{"formula": "BaAu3Ge", "sg": "P4/nmm, #129", "xc": "SOGGA", "theoretical band gap [eV]": 0.00}
{"formula": "Y2Pt6P", "sg": "R-3m", "case": "(0001) surface, 11.3 Å film", "xc": "HSE06", "theoretical band gap [eV]": 0.00}
{"formula": "IrSiTe", "sg": "P21/c, #14", "xc": "revTPSS", "theoretical band gap [eV]": 1.02}
{"formula": "HgHI", "sg": "P1", "case": "sheet, 2 layers", "xc": "r²SCAN+D3(BJ)", "theoretical band gap [eV]": 2.18}